crystal, space group, system, method, remark, result
WSSe, -, "atomically thin sheet, biaxially strained in plane by +0.5%", MACE-MPA-0+D3(BJ) (machine-learned potential), -, strain energy 0.706 meV/atom; mean in-plane stress (σ_xx + σ_yy)/2 (negative in compression) 0.743 N/m
Cu2ZnSnSe4, I-42m, +0.75% biaxial strain in the (100) plane, PET-OMat-S+D3(BJ) (machine-learned potential), -, "strain energy 0.466 meV/atom; average in-plane normal stress (+ tensile, − compressive) 0.444 GPa"
La2CdMoO6, R-3, -3% biaxial strain in the (0001) plane, GGA-PBEsol, doubtful, strain energy 22.39 meV/atom
GeSi3, "R3m, rhombohedral", "biaxially strained by +2% in the (0001) plane, cell otherwise fixed", GGA-PBEsol, doubtful, strain energy 10.98 meV/atom
FePt3Ni2, "P2/m, monoclinic", "biaxial ε_∥ = -0.8%, (001) plane", PET-OMat-S (machine-learned potential), -, "strain energy 2.401 meV/atom; average in-plane normal stress (+ tensile, − compressive) -3.653 GPa"
GeSi9, "R3m, rhombohedral", "biaxial ε_∥ = -1.5%, (0001) plane", GGA-PBE, -, "strain energy 6.135 meV/atom; average in-plane normal stress (+ tensile, − compressive) -3.237 GPa"
MoCrS4, "P-6m2, hexagonal", "biaxially strained by +2.4% in the (0001) plane, cell otherwise fixed", SevenNet-0+D3(BJ) (machine-learned potential), -, "strain energy 14.04 meV/atom; average in-plane normal stress (+ tensile, − compressive) 5.191 GPa"
wurtzite AlSb, P63mc, -1.5% biaxial strain in the (10-10) plane, PET-MAD-S 1.6+D3(BJ) (machine-learned potential), -, "strain energy 4.247 meV/atom; average in-plane normal stress (+ tensile, − compressive) -1.612 GPa"
CaHgOS, "P6_3mc, hexagonal", "biaxial ε_∥ = +0.8%, (0001) plane", DFT-LDA, -, "strain energy 0.857 meV/atom; average in-plane normal stress (+ tensile, − compressive) 0.909 GPa"
CdIn4As4S, "R3m, rhombohedral", "biaxially strained by +1.5% in the (10-10) plane, cell otherwise fixed", DFT-LDA, -, "strain energy 5.090 meV/atom; average in-plane normal stress (+ tensile, − compressive) 1.956 GPa"
Fe2Co2PtNi, "Amm2, orthorhombic", "biaxial ε_∥ = +2.4%, (010) plane", PET-OMat-S (machine-learned potential), -, "strain energy 7.994 meV/atom; average in-plane normal stress (+ tensile, − compressive) 4.106 GPa"
Pb2HfZrO6, "P4mm, tetragonal", "biaxial ε_∥ = -0.8%, (110) plane", r2SCAN meta-GGA, -, "strain energy 1.871 meV/atom; average in-plane normal stress (+ tensile, − compressive) -2.398 GPa"
FeCo2Ni, "P4/mmm, tetragonal", "biaxially strained by +1% in the (100) plane, cell otherwise fixed", PET-OMat-S (machine-learned potential), -, "strain energy 2.581 meV/atom; average in-plane normal stress (+ tensile, − compressive) 3.651 GPa"
spinel cadmium gallium oxide, "Fd-3m, cubic", [110] axis strained uniaxially by -2%, GGA-PBE, -, "strain energy 2.599 meV/atom; σ (uniaxial, tension positive) -3.010 GPa"
HfZrS4, "P-3m1, trigonal", "biaxial ε_∥ = +4.5%, (0001) plane", DFT-LDA, -, "strain energy 40.96 meV/atom; average in-plane normal stress (+ tensile, − compressive) 6.585 GPa"
NbTiMoN3, "Amm2, orthorhombic", "biaxially strained by +1.6% in the (001) plane, cell otherwise fixed", PET-OMat-S (machine-learned potential), -, "strain energy 12.65 meV/atom; average in-plane normal stress (+ tensile, − compressive) 11.86 GPa"